Computed values

We ran a mean-field microkinetic model on RPBE//rev-vdW-DF2 (worse than guessing on published processes) on thermal ALD of Ir on Ir(111) from IrCl3, then AlH3(N(CH3)3) (doses: 10 Pa for 2 s then 100 Pa for 10 s, with 5 s purges) (remark: this model missed its lab check; some by-products' volatility is assumed; no growth of Ir; that may be false, as this functional puts deposition too far uphill) and found that its net Ir growth per cycle at 100 °C is 0.00 atoms/nm².
We ran a mean-field microkinetic model on RPBE//rev-vdW-DF2 (worse than guessing on published processes) on thermal ALD of IrSi on Si-terminated IrSi(011) (b < a < c setting) using CpIr(CO)2 followed by Si$_{3}$H$_{8}$ (doses: 10 Pa for 2 s then 100 Pa for 10 s, with 5 s purges) (remark: this model missed its lab check; growth from the precursor alone may be false; the precursor already loosens a ligand as it lands; the model has no sink for the precursor's carbon, so any that stays limits growth; unlimited, CVD-like growth from an endless supply of gas, off the film's composition, with solid C favoured) and found that its net Ir growth per cycle at 400 °C is 0.42 atoms/nm² and its net Si growth per cycle at 400 °C is 0.69 atoms/nm².